Simulation summary

At the TASK level, O vacancy in the vicinity of the a-SiO<sub>2</sub>/a-La<sub>2</sub>O<sub>3</sub> interface (within non-crystalline La<sub>2</sub>O<sub>3</sub>, 3.1 Å from interface no. 1) (remark: one site in one model; the glass itself may hold the carrier; the same calculation in HSE06 missed its lab check) shows a thermodynamic charge-state transition energy (0/-1) measured from the valence band top of amorphous La<sub>2</sub>O<sub>3</sub> of 4.08 eV and a thermodynamic charge-state transition energy (-1/-2) measured from the valence band top of amorphous La<sub>2</sub>O<sub>3</sub> of 4.77 eV.
According to r2SCAN meta-GGA, O vacancy in the vicinity of the a-HfO<sub>2</sub>/a-La<sub>2</sub>O<sub>3</sub> interface (site with 3 Hf and 1 La neighbors in amorphous HfO<sub>2</sub>, 1.2 Å away from interface 2) (remark: one site in one model; the glass itself may hold the carrier; a lower structure may be missing; the same calculation in HSE06 missed its lab check) has a thermodynamic charge-state transition energy (+2/0) measured from the valence band top of amorphous La<sub>2</sub>O<sub>3</sub> of 3.29 eV.